First-principles data

DFT-r2SCAN gives the zinc-hydrogen pair (Zn_{Ga}–H_{i}) in monoclinic indium gallium zinc oxide InGaZnO4 in P2/m, monoclinic (Ga and Zn ordered in rows, charge 0, atom: O with 1 H at 0.97 Å and 3 Zn at 2.00 to 2.10 Å, 1.0 Å from the defect) a ground-state partial charge on oxygen from Bader analysis of -1.31 e and a shift in the QTAIM atomic charge of O from its value in the defect-free crystal of -0.01 e.

rev-vdW-DF2 predicts that the reaction MoH(CO)* → Mo(CO)* + H* on Mo(110) (remark: this method puts whole depositions too far uphill) has a reaction energy relative to isolated adsorbed species, without coadsorbate interactions of 0.16 eV.